Computed values

When the reaction CHCCHC* → 2 CHC* on Ir(211) is calculated with optB88-vdW//rev-vdW-DF2 (remark: the same calculation in rev-vdW-DF2 missed its lab check), the activation barrier from the adsorbed reactant is 1.40 eV. We ran DFT-r2SCAN on an O atom (bonded to 2 In, 1 Ga and 1 Zn; 2.43 Å from the defect) at interstitial H (charge -1; as H on metal; nearest metals Zn at 1.8 Å, In at 1.9 Å, Zn at 2.5 Å, Ga at 2.8 Å and In at 3.1 Å) in low-density amorphous InGaZnO4 (5.53 g/cm³) (remark: not checked against measurements; a learned potential made the glass; usually not the lowest form at this charge; without the cell's charged background, about 0.2 eV higher per unit of positive charge; with the core hole its sign may differ) and found that its initial-state O 1s binding-energy shift (relative to its element's mean in the defect-free film) is 0.01 eV and its initial-state O 1s binding-energy shift (relative to the same atom without the defect) is -0.49 eV. When Ir on Al's site in CuAu-ordered GaAlAs2 in P-4m2 (an ordered alloy) is calculated with DD-RSH-CAM (remark: a lower state may be missing), the zero phonon line (electron capture at charge +1) is 1.35 eV, the relaxation energy (electron capture at charge +1) is 0.26 eV, the mean phonon energy (electron capture at charge +1) is 21 meV, the lower bound on the Huang Rhys factor (electron capture at charge +1) is 12.5, the classical barrier to nonradiative capture (electron capture at charge +1) is 1.16 eV and the emission peak if radiative (electron capture at charge +1) is 1.09 eV. When an O atom (in Cl3H2HfO3Ti; bonded to H and Hf; accepting an H bond from O) of the adsorbed product of the step Hf-O-H* + TiCl4 → Hf-O-TiCl3* + HCl (earlier: HfCl4 binds at O-H and loses Cl as HCl, then H2O replaces the grafted group's Cl with OH, releasing HCl (three times)) on (101)-oriented α-cristobalite SiO2 with a single-silanol surface concentration of 4.9 × 10¹⁴ cm⁻² (θ = 0.61 nm⁻²) is calculated with r2SCAN ΔSCF on r2SCAN+rVV10 geometries (remark: not checked against measurements; the product may have lower forms), the core-level O 1s binding-energy shift (relative to O bonded to 2 H in gaseous H2O) is -1.71 eV, the initial-state part of the O 1s shift (relative to O bonded to 2 H in gaseous H2O) is 0.89 eV and the final-state (screening) part of the O 1s shift (relative to O bonded to 2 H in gaseous H2O) is -2.60 eV. We ran ωB97X-D3(BJ) on gaseous TiCl4(OMe2)⁻ (doublet, anion of: tetrachloro(dimethyl ether)titanium) and found that its shortest Ti-Cl distance (center to ligand) is 2.310 Å, its longest Ti-Cl distance (center to ligand) is 2.326 Å, its Ti-O distance is 2.321 Å, its smallest Cl-Ti-Cl angle is 95 degrees, its largest Cl-Ti-Cl angle is 122 degrees and its smallest Cl-Ti-O angle is 81 degrees. When dangling bond on a silicon atom with two nitrogen and one oxygen nearest neighbors, in the vicinity of the Si4O5N2/Si(001) interface (4.1 Å into the amorphous Si4O5N2 from interface 1, total charge 0, reaction: Si-H + H2O → Si-OH + H2) is calculated with DFT-r2SCAN (remark: one path at one site in one model; an end point may not be fully relaxed; not checked against measurements), the reaction energy (final less initial state) is -1.93 eV. When O_i at the 90° Shockley partial in Si in Fd-3m, no. 227 (Burgers vector 1/6⟨112⟩, line along ⟨110⟩, glide plane (111), core structure: glide set, with the single-period reconstruction, one defect per 15.4 Å of line) is calculated with DFT-r2SCAN, the distance from O to its nearest atom (in the bulk, charge 0) is 1.61 Å, the Löwdin charge of O (in the bulk, charge 0) is -0.81 e and the relaxation volume (in the bulk, charge 0) is 12.3 Å³. When a surface Al atom (bonded to 9 Al, and to Mo of the adsorbate; 1.5 Å below the adsorbate-free surface's top heavy atom) beside the adsorbed product of the step MoCl4* → MoCl3* + Cl* (earlier: MoCl5 dissociates at its bond to Cl) on bare Al(111) (coverage 0.91 per nm²) is calculated with r2SCAN on r2SCAN+rVV10 geometries (remark: the product may have lower forms), the Bader charge of Al (ground state) is 0.56 e and the Bader charge of Al (with the core hole, counting its charge) is -0.96 e. When a substitutional Y impurity at the Al site in zinc-blende AlP (electrically neutral, 1x10^20 defects/cc) is calculated with r2SCAN + T-matrix and Boltzmann transport (remark: this method missed its lab check), the lattice thermal conductivity at 300 K (with only the defect's mass change) is 54.5 W/(m K) and the lattice thermal conductivity at 300 K (with only the defect's force-constant change) is 51.6 W/(m K). We ran transition-state theory on CCSD(T)//PBE0-D3(BJ) on the gas-phase reaction SiH3(NSi2H6) + NH3 → SiH2(NH2)(NSi2H6) + H2 (NSi2H6: disilylamido) (remark: not checked against measurements; the barrier from the reactants' complex may be much higher) and found that its log10 of the rate per molecule in s⁻¹ under 100 Pa of the co-reactant (200 °C) is -14.7, its log10 of the rate per molecule in s⁻¹ under 100 Pa of the co-reactant (300 °C) is -11.7 and its log10 of the rate per molecule in s⁻¹ under 100 Pa of the co-reactant (400 °C) is -9.6. We ran harmonic transition-state theory on optB88-vdW//rev-vdW-DF2 on Si2H6* → 2 SiH3* on Ni/Si-terminated NiSi(111) (remark: the same calculation in rev-vdW-DF2 missed its lab check on barriers) and found that its log10 of the forward rate constant in s⁻¹ (200 °C) is 6.9, its log10 of the forward rate constant in s⁻¹ (300 °C) is 8.0, its log10 of the forward rate constant in s⁻¹ (400 °C) is 8.7, its log10 of the backward rate constant in s⁻¹ (300 °C, per site at unit coverages) is -7.1 and its log10 of the reaction probability per collision from the gas (300 °C) is -6.2. We ran HSE06 on r2SCAN+rVV10 geometries on a substrate-free ZrO2 film with a thickness of 6 cation layers, cut parallel to the (100) plane of the polar Pca21 crystal (polar axis ∥ c, 2 O removed and 2 NH put in instead at each surface of a 26 Å² cell) (remark: not checked against measurements) and found that its surface energy (mean of both faces, relative to the crystal and free NH3 and H2O at 0 K) is 2.67 J/m2, its energy relative to the bulk monoclinic (P21/c) phase and free NH3 and H2O at 0 K is 777.8 meV per cation, its energy of the crystal that it was cut from relative to the bulk monoclinic (P21/c) phase is 62.7 meV per cation and its energy change from the bare film (per O replaced by NH, taking up NH3 and giving off H2O, negative if favorable) is 1.042 eV. We ran ωB97M-V/C-PCM//B3LYP-D4 on the aqueous cleavage of the Si-Si bond of SiH-Si under the dimer of a nine-atom cage cut from Si(100) and capped with H (a cluster model of silicon) by F⁻ (adduct-free direct pathway, 1 M etchant, 3 added explicit waters) (remark: this method missed its lab check) and found that its Gibbs energy barrier at 25 °C (largest rise from the reactants or any minimum reached first) is 117.2 kJ/mol and its log10 of the Eyring rate per bond in s⁻¹ (25 °C, 1 mol/L of etchant) is -7.7. We ran RPBE on the asymmetric 61.9° grain boundary (1 -5 5)/(-7 -1 1) (Σ17) in CsCl-type RhAl (remark: not checked against measurements) and found that its grain boundary energy is 1.51 J/m². We ran DD-RSH-CAM on a substitutional Co impurity at the Ti site in tausonite (TiSrO3) (remark: not converged with the cell's size; less sure for a partly filled d or f shell; this method missed its lab check) and found that its transition level above valence band (-2/-3) is 3.33 eV and its transition level below conduction band (-2/-3) is 0.94 eV. When the aqueous Ge(OH)2F-SiH3 + HF2⁻ reaction (Ge–Si cleavage, SiGe cluster model) (extra explicit waters: 3, etchant: 1 M, mechanism: associative, path: alternative to the lowest found) is calculated with PBE0-D3(BJ)/SMD//B3LYP-D4 (remark: this method missed its lab check; ωB97M-V's barriers for Ge and SiGe are far above those from measured etch rates), the Gibbs energy barrier at 25 °C (largest rise from the reactants or any minimum reached first) is 160.1 kJ/mol. When the ionization equilibrium [WO2(C2H4NO2)(OH)2]⁻ ⇌ H⁺ + [WO3(C2H4NO2)(OH)]²⁻ in water (ligand, in any protonation state: glycinate) is calculated with ωB97M-V/SMD//B3LYP-D4 with no outer waters and a literature proton hydration energy (remark: this method missed its lab check; the method's mean absolute error on like measurements is 4.1 log units), the pKa at 25 °C is 12.2 and the standard Gibbs energy of reaction at 25 °C is 69.6 kJ/mol. When Al,Si-codoped polar orthorhombic (Pca2_1) ZrO2 with Al on 12.5% and Si on 6.25% of the cation sites and compensating vacancies on 3.12% of the O sites (fully relaxed Zr26Al4Si2O62 supercell, one special quasi-random structure) is calculated with DFT-r2SCAN (remark: not checked against measurements; the polar phase is strongly distorted), the lattice constant a is 5.297 Å, the lattice constant b is 5.013 Å and the lattice constant c is 5.042 Å. We ran rev-vdW-DF2//r2SCAN+rVV10 on the reaction Hf(OiPr)2* + iPrOH(g) → Hf(OiPr)3* + H* (on O) at a top Hf atom (originally bonded to 6 O) on bare monoclinic HfO2(-111) (1.31 nm² cell) (remark: not checked against measurements; a state may be metastable; crowded by its periodic images) and found that its reaction energy of the ligand's uptake is -0.40 eV. We ran r2SCAN + SOC on L12 AuCu3 in Pm-3m, no. 221 (remark: not checked against measurements) and found that its product ρλ of resistivity and mean free path (constant mean free path) is 9.74 ×10⁻¹⁶ Ω m². When a Zn atom (bonded to 5 O; to 4 O without the defect; 3.63 Å from the defect) at interstitial H (charge -1; as a hydroxyl; nearest metals Ga at 2.2 Å, Zn at 2.2 Å, Ga at 2.5 Å, Zn at 2.6 Å and In at 3.1 Å) in amorphous In-Ga-Zn oxide (In:Ga:Zn = 4:2:3) is calculated with HSE06 on r2SCAN geometries (remark: such values missed their lab check; a learned potential made the glass; metals trap two of the electrons, and in HSE06 such forms are almost never as stable as charge +1; includes a lasting rearrangement of the glass), the quadrupole coupling C_Q of ⁶⁷Zn is 24.2 MHz. When an In atom (bonded to 6 O at 2.06 to 2.48 Å) in amorphous In-Ga-Zn oxide (In:Ga:Zn = 4:1:1) (defect-free, quenched sample 1) is calculated with DFT-r2SCAN (remark: such values missed their lab check, which had only other elements; a learned potential made the glass), the quadrupole coupling C_Q of ¹¹⁵In is 306 MHz and the field-gradient asymmetry η is 0.20. We ran DFT-PBEsol on polar o-ZrO2 with 3.12% of the cations replaced by Sr and 1.56% of the O sites left vacant as compensation (epitaxially strained to the (001) plane of the polar phase at 0% biaxial strain, in its own lowest-energy orientation, single Zr31SrO63 SQS) (remark: not checked against measurements) and found that its shortest edge of the pseudocubic cell is 5.056 Å, its middle edge of the pseudocubic cell is 5.094 Å and its longest edge of the pseudocubic cell is 5.267 Å. When an isolated C⁰–Cd⁰ atom pair (lowest-lying state found, measured from the free-atom dissociation limit) is calculated with scalar-relativistic LDA (remark: not checked against measurements), the interaction energy (1.6 Å apart) is 0.782 eV, the interaction energy (1.8 Å apart) is -1.100 eV and the interaction energy (2 Å apart) is -1.660 eV.